HSE06 gives MoTa12O33 (C2, No. 5) a computed energy band gap of 3.73 eV.
r2SCAN predicts that TaCu3TeSe3 (R3m, No. 160) has a pressure derivative of the band gap of -26.4 meV/GPa, a computed dE_g/d ln V of 0.98 eV, a computed derivative of the smallest direct gap with respect to ln V of 1.08 eV and a K of 37.2 GPa.